We ran the study of a defect in HSE06 (with r²SCAN's lattice and size correction) on substitutional Ru on the Bi site in Ta₃Bi₇O₁₈ in No. 12 and found that its donor ionisation energy E_C − E_D calculated with HSE06 is 1.95 eV, its acceptor transition level of the defect above the valence band maximum (HSE06) is 2.55 eV and its min(E_T − E_V, E_C − E_T) for the deepest defect level in HSE06 is 1.64 eV.

We ran the study of a defect in HSE06 (with r²SCAN's lattice and size correction) on substitutional Nb on the Ga site in AlGa₃O₆ in No. 2 and found that its donor ionisation energy E_C − E_D calculated with HSE06 is 0.47 eV and its min(E_T − E_V, E_C − E_T) for the deepest defect level in HSE06 is 1.99 eV.